Calculated properties

With rev-vdW-DF2, we obtain for CH3CH2OH(ads) → CH3CH2O(ads) + H(ads) on Ru(0001) at a C2H5 precoverage of 4.9 nm⁻² (A = 1.02 nm²) (remark: this method missed its lab check on clean surfaces' barriers; the layer has a lower arrangement that the search missed; the layer rearranges into a lower form than its reference; the search may have missed a lower arrangement of the layer; any barrier to entering the layer is left out) a transition-state energy relative to the gas-phase reactant of -0.17 eV.

With optB88-vdW//rev-vdW-DF2, we obtain for HCHO* → CH2* + O* on Mo(110) precovered with 6.2 I/nm² (A = 1.12 nm²) (remark: the same calculation in rev-vdW-DF2 missed its lab check on clean surfaces' barriers; any barrier to entering the layer is left out) a transition-state energy relative to the gas-phase reactant of -1.05 eV.

With RPBE//rev-vdW-DF2, we obtain for the reaction Al(acac)I2* → AlI2* + acac* on Al/Cu-terminated θ-CuAl2(101) (acac: acetylacetonate) (remark: the path may rise further; only an estimate, as no saddle converged; the top lies below the separated reactants or products) a transition-state energy relative to the gas-phase reactant of 0.47 eV.

With optB88-vdW//rev-vdW-DF2, we obtain for adsorbed HCOOH → adsorbed HCOO + adsorbed H on Rh(111) bearing 2.5 Me-amd ligands per nm² (1.57 nm² cell, Me-amd: N,N'-dimethylacetamidinate) (remark: the same calculation in rev-vdW-DF2 missed its lab check on clean surfaces' barriers; any barrier to entering the layer is left out) a transition-state energy relative to the gas-phase reactant of -0.55 eV.

Calculations on Al(N(CH3)2)3(ads) → Al(N(CH3)2)2(ads) + N(CH3)2(ads) on NiAl(110) (Al/Ni termination) precovered with 3.0 CH2CHCH2 per nm² (A = 1.64 nm²) with RPBE//rev-vdW-DF2 (remark: the layer rearranges into a higher form than its reference, and a lower one may exist) yield a transition-state energy relative to the gas-phase reactant of 1.08 eV and a coverage-induced shift of the transition-state energy from its clean-surface value, both relative to the gas phase of 1.19 eV.

Calculations on Al(CH3)2Cl(ads) → Al(CH3)2(ads) + Cl(ads) on Al3Ta(110) (Al termination, C precoverage 8.6 nm⁻²) (A = 1.4 nm²) with rev-vdW-DF2 (remark: this method missed its lab check on clean surfaces' barriers; the layer has a lower arrangement that the search missed; the surface itself rearranges; may include a further rebuilding of the surface; further bonds break past the saddle) yield a transition-state energy relative to the gas-phase reactant of -2.48 eV.

Calculations on the reaction Ir(MeCp)(chd)* → Ir(cyclo[CH2CHCHCHCHCH])(MeCp)* + H* on Ir(211) precovered with 7.7 CO per nm² (1.82 nm² cell, chd: 1,3-cyclohexadiene) with r2SCAN+rVV10//rev-vdW-DF2 (remark: the same calculation in rev-vdW-DF2 missed its lab check on clean surfaces' barriers; any barrier to entering the layer is left out; the top lies below the separated reactants or products) yield a transition-state energy relative to the gas-phase reactant of -2.53 eV.

Calculations on the reaction Al(N(CH3)2)2(CH3)* → Al(N(CH3)2)(CH3)* + N(CH3)2* on Al-terminated Al3Ti(110) precovered with 8.6 C per nm² (A = 1.4 nm²) with optB88-vdW//rev-vdW-DF2 (remark: the same calculation in rev-vdW-DF2 missed its lab check on clean surfaces' barriers; the layer has a lower arrangement that the search missed; the surface itself rearranges; counts from the reactant's rearranged layer; may include a further rebuilding of the surface; any barrier to entering the layer is left out) yield a transition-state energy relative to the gas-phase reactant of -4.15 eV.